First-principles data

LAK on r2SCAN geometries gives a Zn atom (bonded to 4 O; 3.45 Å from the defect) at an O vacancy (charge 0; the missing O was bonded to 1 In, 1 Ga and 1 Zn; nearest metals In at 2.3 Å, Zn at 2.3 Å, Ga at 2.6 Å, Ga at 2.6 Å and Zn at 3.2 Å) in amorphous oxide with a metal composition of In:Ga:Zn = 1:4:1 (remark: such values missed their lab check; a learned potential made the glass; it may ionize in a larger cell; includes a lasting rearrangement of the glass) an electric quadrupole interaction constant C_Q(⁶⁷Zn) of -5.3 MHz.
LAK on r2SCAN geometries gives a Zn atom (bonded to 4 O; 3.74 Å from the defect) at an O vacancy with one H 3.4 Å away (charge -1; as H on metal; the missing O was bonded to 1 Ga and 2 Zn; the metals nearest to the vacant site are Zn at 1.6 Å, Zn at 1.7 Å, Zn at 2.1 Å, Zn at 2.2 Å and Zn at 3.3 Å) in amorphous In-Ga-Zn oxide (In:Ga:Zn = 1:1:4) (remark: such values missed their lab check; a learned potential made the glass; it may ionize in a larger cell; metals trap two of the electrons, and in HSE06 such forms are almost never as stable as charge +1; includes a lasting rearrangement of the glass) an electric quadrupole interaction constant C_Q(⁶⁷Zn) of -22.5 MHz.
LAK on r2SCAN geometries gives a Zn atom (bonded to 5 O at 1.94 to 2.35 Å) in amorphous oxide with a metal composition of In:Ga:Zn = 1:2:1 (defect-free quenched configuration #8) (remark: such values missed their lab check; a learned potential made the glass) an electric quadrupole interaction constant C_Q(⁶⁷Zn) of 24.4 MHz.
r2SCAN with semicore states gives a Zn atom (bonded to 4 O at 1.90 to 2.05 Å) (the lower in coupling of 2 such) in amorphous oxide with a metal composition of In:Ga:Zn = 1:1:2 (defect-free quenched configuration #7) (remark: such values missed their lab check; a learned potential made the glass) an electric quadrupole interaction constant C_Q(⁶⁷Zn) of -22.2 MHz.
r²SCAN predicts that a Zn atom (neighbours O at 1.91, 2.07, 2.21 and 2.24 Å; H at 1.68 Å; nearest metal Zn at 2.64 Å; 1.68 Å from the defect) at interstitial H (charge -1; as H on metal; nearest metals Zn at 1.7 Å, Zn at 1.7 Å, Ga at 2.6 Å, Ga at 3.0 Å and Zn at 3.4 Å) in amorphous gallium zinc oxide with an atomic Ga:Zn ratio of 1:1 (remark: such values missed their lab check; a learned potential made the glass; the structure isn't a minimum in HSE06; usually not the lowest form at this charge; the sign means little, as η is near 1) has an electric quadrupole interaction constant C_Q(⁶⁷Zn) of -17.6 MHz and an EFG tensor asymmetry of 0.96.
r2SCAN with semicore states predicts that a Zn atom (bonded to 5 O at 2.05 to 2.35 Å) in amorphous oxide with a metal composition of In:Ga:Zn = 5:1:6 (defect-free quenched configuration #7) (remark: such values missed their lab check; a learned potential made the glass) has an electric quadrupole interaction constant C_Q(⁶⁷Zn) of -7.4 MHz.
HSE06 on r2SCAN geometries gives a Zn atom (bonded to 4 O; 3.70 Å from the defect) at interstitial H (charge +1; as a hydroxyl; nearest metals Zn at 2.3 Å, In at 2.5 Å, In at 2.5 Å, In at 2.7 Å and In at 2.8 Å) in amorphous indium zinc oxide with an atomic In:Zn ratio of 1:3 (remark: such values missed their lab check; a learned potential made the glass) an electric quadrupole interaction constant C_Q(⁶⁷Zn) of 36.8 MHz.
r²SCAN gives a Zn atom (bonded to 5 O; 3.82 Å from the defect) at interstitial H (charge +1; as a hydroxyl; nearest metals Ga at 2.4 Å, Zn at 2.6 Å, Zn at 2.6 Å, Ga at 2.8 Å and Zn at 3.1 Å) in amorphous oxide with a metal composition of In:Ga:Zn = 1:3:6 (remark: such values missed their lab check; a learned potential made the glass) an electric quadrupole interaction constant C_Q(⁶⁷Zn) of -27.2 MHz and an EFG tensor asymmetry of 0.43.
r2SCAN with semicore states predicts that a Zn atom (bonded to 4 O at 1.94 to 2.02 Å) in amorphous oxide with a metal composition of In:Ga:Zn = 3:2:1 (defect-free quenched configuration #7) (remark: such values missed their lab check; a learned potential made the glass) has an electric quadrupole interaction constant C_Q(⁶⁷Zn) of 14.5 MHz.
r²SCAN gives a Zn atom (bonded to 4 O; 3.68 Å from the defect) at an O vacancy holding one H (charge +1; as H on metal; the missing O was bonded to 4 In; nearest metals In at 2.1 Å, In at 2.2 Å, In at 2.4 Å, In at 2.7 Å and Zn at 3.0 Å) in amorphous In-Ga-Zn oxide (In:Ga:Zn = 2:1:3) (remark: such values missed their lab check; a learned potential made the glass) an electric quadrupole interaction constant C_Q(⁶⁷Zn) of 19.4 MHz and an EFG tensor asymmetry of 0.72.
r²SCAN gives a Zn atom (bonded to 4 O; 3.38 Å from the defect) at an O vacancy holding two H (charge 0; as two H on metals; the missing O was bonded to 2 In and 2 Zn; nearest metals Zn at 2.1 Å, Zn at 2.1 Å, In at 2.2 Å, In at 2.8 Å and Zn at 3.2 Å) in amorphous indium zinc oxide with an atomic In:Zn ratio of 1:5 (remark: such values missed their lab check; a learned potential made the glass) an electric quadrupole interaction constant C_Q(⁶⁷Zn) of -18.3 MHz and an EFG tensor asymmetry of 0.65.
LAK on r2SCAN geometries gives a Zn atom (bonded to 4 O; 2.00 Å from the defect) at an O vacancy (charge +2; the missing O was bonded to 2 In and 2 Zn; nearest metals In at 1.8 Å, Zn at 2.0 Å, Zn at 2.3 Å, In at 3.0 Å and Ga at 3.3 Å) in amorphous In-Ga-Zn oxide (In:Ga:Zn = 2:3:1) (remark: such values missed their lab check; a learned potential made the glass) an electric quadrupole interaction constant C_Q(⁶⁷Zn) of 33.2 MHz.
LAK on r2SCAN geometries predicts that a Zn atom (neighbours O at 1.93, 1.95 and 2.07 Å; H at 1.68 Å; nearest metal Ga at 3.03 Å; 1.68 Å from the defect) at an O vacancy holding one H (charge -1; as H on metal; the missing O was bonded to 2 In, 1 Ga and 1 Zn; nearest metals In at 1.7 Å, Ga at 1.8 Å, Zn at 2.3 Å, In at 2.5 Å and Zn at 3.8 Å) in amorphous oxide with a metal composition of In:Ga:Zn = 4:1:1 (remark: such values missed their lab check; a learned potential made the glass; metals trap two of the electrons, and in HSE06 such forms are almost never as stable as charge +1) has an electric quadrupole interaction constant C_Q(⁶⁷Zn) of -22.5 MHz and an EFG tensor asymmetry of 0.31.
r2SCAN with semicore states predicts that a Zn atom (bonded to 4 O at 1.90 to 2.07 Å) in amorphous gallium zinc oxide with an atomic Ga:Zn ratio of 1:2 (defect-free quenched configuration #5) (remark: such values missed their lab check; a learned potential made the glass) has an electric quadrupole interaction constant C_Q(⁶⁷Zn) of 24.7 MHz.
LAK on r2SCAN geometries gives a Zn atom (bonded to 4 O; 3.10 Å from the defect) at an O vacancy with one H 3.7 Å away (charge -1; as H on metal; the missing O was bonded to 1 In, 1 Ga and 2 Zn; the metals nearest to the vacant site are Zn at 1.6 Å, In at 2.0 Å, In at 2.2 Å, Zn at 2.3 Å and Ga at 3.0 Å) in amorphous In-Ga-Zn oxide (In:Ga:Zn = 4:2:3) (remark: such values missed their lab check; a learned potential made the glass; it may ionize in a larger cell; metals trap two of the electrons, and in HSE06 such forms are almost never as stable as charge +1) an electric quadrupole interaction constant C_Q(⁶⁷Zn) of 15.8 MHz.
LAK on r2SCAN geometries gives a Zn atom (bonded to 4 O; to 5 O without the defect; 3.46 Å from the defect) at an O vacancy with one H 2.7 Å away (charge -1; as H on metal; the missing O was bonded to 1 In and 2 Zn; the metals nearest to the vacant site are Zn at 1.2 Å, Zn at 1.8 Å, In at 2.3 Å, Ga at 2.9 Å and Ga at 2.9 Å) in amorphous InGaZnO4 (remark: such values missed their lab check; a learned potential made the glass; metals trap two of the electrons, and in HSE06 such forms are almost never as stable as charge +1; the sign means little, as η is near 1) an electric quadrupole interaction constant C_Q(⁶⁷Zn) of -26.1 MHz.